First-principles data

[B2GP-PLYP-D3(BJ)//ωB97X-D3(BJ)] vapor-phase In(NCO)2 splitting into neutral In(NCO) and NCO fragments (remark: not checked against measurements): bond dissociation energy at 0 K = 1.75 eV
[PBE0-D3(BJ)//ωB97X-D3(BJ)] the gas-phase dissociation ZrCpH3 → ZrCpH2 + H (remark: not checked against measurements): bond dissociation energy at 0 K = 2.97 eV